Simulation summary

| formula | case | functional | remark | result |
|---|---|---|---|---|
| a bilayer of GaSe-type GaInSe2 (Se-Ga-In-Se from the bottom) on ZrSe2 midway between AbC AbbA and AbC BccB stacking | sites lettered from the bottom, anions in capitals, strained to a common lattice | DFT (LDA) | not checked against measurements | energy relative to AbC AbbA stacking 33.88 meV per unit cell; interlayer gap Δz between the interfacial atomic planes 3.076 Å; electrostatic potential offset between vacuum plateaus (top minus bottom) -185.7 mV |
| parallel bilayer of GaSe-type InS on SnSe2 midway between AbC AbbA and AbC BccB stacking | sites labeled bottom to top, uppercase for anions and lowercase for cations, strained to the same lattice parameter | HSE06-D3(BJ) on r²SCAN+rVV10 geometries | not checked against measurements; sensitive to the layer spacing, which this method didn't relax | energy relative to AbC AbbA stacking 28.38 meV per unit cell |